Simulation summary

When substitutional Tc on the Ga site in monoclinic InGaZnO₄ (P2/m, No. 10) (with its cations ordered, net spin 2 μB at charge +2 and 3 μB at charge +1) is calculated with DFT-r2SCAN (remark: from an extrapolated curve; such values missed their lab check), the relaxation energy (charge +1, from the geometry of charge +2) is 1.13 eV and the Huang Rhys factor (charge +1, from the geometry of charge +2) is 33. When substitutional O on the C site in 4H-SiC (P6₃mc, No. 186) (on the hexagonal site of C, net spin 0 μB at charge +2 and 1 μB at charge +1) is calculated with DFT-r2SCAN (remark: such values missed their lab check), the relaxation energy (charge +2, from the geometry of charge +1) is 0.66 eV, the Huang Rhys factor (charge +2, from the geometry of charge +1) is 16, the effective phonon energy (charge +2, along the +2/+1 configuration coordinate) is 37 meV, the relaxation energy (charge +1, from the geometry of charge +2) is 0.39 eV, the Huang Rhys factor (charge +1, from the geometry of charge +2) is 8.5 and the effective phonon energy (charge +1, along the +2/+1 configuration coordinate) is 39 meV. We ran HISS on F at an interstitial site next to H at an interstitial site in baddeleyite-type HfO₂ (net spin 1 μB at charge -1 and 0 μB at charge -2, in a metastable form at charge -1) (remark: one charge is never the lowest (negative U); the pair isn't bound at some charges; such values missed their lab check) and found that its relaxation energy (charge -1, from the geometry of charge -2) is 1.83 eV, its Huang Rhys factor (charge -1, from the geometry of charge -2) is 51, its effective phonon energy (charge -1, along the -1/-2 configuration coordinate) is 33 meV, its relaxation energy (charge -2, from the geometry of charge -1) is 2.25 eV, its Huang Rhys factor (charge -2, from the geometry of charge -1) is 52 and its effective phonon energy (charge -2, along the -1/-2 configuration coordinate) is 40 meV. When substitutional P on the O site in α-quartz SiO₂ (net spin 0 μB at charge +3 and 1 μB at charge +2) is calculated with DFT-r2SCAN (remark: it has rearranged away from the named sites; one charge is never the lowest (negative U); a lower electronic state was found; an unsure charge correction; such values missed their lab check), the relaxation energy (charge +3, from the geometry of charge +2) is 1.67 eV and the relaxation energy (charge +2, from the geometry of charge +3) is 2.61 eV. When a N antisite on the Si site in beta-Si₃N₄ (net spin 1 μB at charge +2 and 0 μB at charge +1) is calculated with HISS (remark: a lower electronic state was found; from an extrapolated curve; such values missed their lab check), the relaxation energy (charge +2, from the geometry of charge +1) is 2.48 eV. When substitutional Os on the Al site in sapphire (Al₂O₃) (net spin 2 μB at charge +1 and 1 μB at charge 0) is calculated with DFT-HSE06 (remark: such values missed their lab check), the relaxation energy (charge +1, from the geometry of charge 0) is 1.03 eV, the Huang Rhys factor (charge +1, from the geometry of charge 0) is 12, the effective phonon energy (charge +1, along the +1/0 configuration coordinate) is 78 meV, the relaxation energy (charge 0, from the geometry of charge +1) is 1.05 eV, the Huang Rhys factor (charge 0, from the geometry of charge +1) is 12 and the effective phonon energy (charge 0, along the +1/0 configuration coordinate) is 77 meV. When substitutional Li on the Ga site in wurtzite GaN (P6₃mc, No. 186) (net spin 2 μB at charge 0 and 1 μB at charge -1) is calculated with HISS (remark: such values missed their lab check), the relaxation energy (charge 0, from the geometry of charge -1) is 0.75 eV, the Huang Rhys factor (charge 0, from the geometry of charge -1) is 18, the effective phonon energy (charge 0, along the 0/-1 configuration coordinate) is 37 meV, the relaxation energy (charge -1, from the geometry of charge 0) is 0.87 eV, the Huang Rhys factor (charge -1, from the geometry of charge 0) is 18 and the effective phonon energy (charge -1, along the 0/-1 configuration coordinate) is 43 meV. When substitutional C on the O site in monoclinic Ga₂O₃ (on the O site with 3 Ga neighbours at a mean 1.87 Å, net spin 0 μB at charge 0 and 1 μB at charge -1) is calculated with HISS (remark: from an extrapolated curve; such values missed their lab check), the relaxation energy (charge -1, from the geometry of charge 0) is 3.54 eV.